pyrite-type N₂Pd, H(N), 1 in 32 | DFT (r2SCAN) (remark: doubtful: the k-mesh, or the interpolation on it, may be too coarse) | volume change per atom: -1.119 %